Boltzmann equation in r2SCAN+U gives V2Si4O11 [P-1] (remark: without scattering by spins) a ratio of the best direction's lattice thermal conductivity to the worst's at 300 K by the Boltzmann equation in r2SCAN+U of 1.55, a lattice thermal conductivity in its worst direction at 300 K by the Boltzmann equation in r2SCAN+U of 2.32 W/(m K), a mean lattice thermal conductivity at 300 K by the Boltzmann equation in r2SCAN+U of 3.02 W/(m K) and a mean lattice thermal conductivity in r2SCAN+U at 300 K in grains of 20 nm of 1.71 W/(m K).

Boltzmann equation in r2SCAN+U predicts that LaCuO3 (lanthanum copper oxide) [R-3c] (remark: without scattering by spins) has a ratio of the best direction's lattice thermal conductivity to the worst's at 300 K by the Boltzmann equation in r2SCAN+U of 1.33, a lattice thermal conductivity in its worst direction at 300 K by the Boltzmann equation in r2SCAN+U of 2.82 W/(m K) and a mean lattice thermal conductivity in r2SCAN+U at 300 K of 3.13 W/(m K).